DFT results

crystal	space group	theory	remark	calculated VBM–CBM gap [eV]
triclinic N2H6B2F8	P-1, #2	r2SCAN+rVV10	-	8.80
monoclinic C5H5CdIN6O	P21/c, #14	HSE	-	3.38
monoclinic Fe2ZrLaGe2C	Cm, #8	r²SCAN	-	0.00
tetragonal TbKCs2F6	I4/m, #87	HSE	4f levels left out	8.71
monoclinic AuRbS3	C2/c, #15	HSE	-	2.77
rhombohedral Ni7Mg2Ca3	R-3m, #166	r²SCAN	-	0.00
orthorhombic MnYCsSe3	Cmcm, #63	HSE	-	2.99
SrZnTi2O6	C2/c	HSE	-	5.02
tetragonal CdLa2O2S2	P42/nmc, #137	HSE	-	3.48
Rb2GeW3O12	C2	HSE	-	4.22
rhombohedral In4CuSbS8	R3m, #160	HSE	-	0.36
NiCo5Te8	F-43m	HSE	-	0.00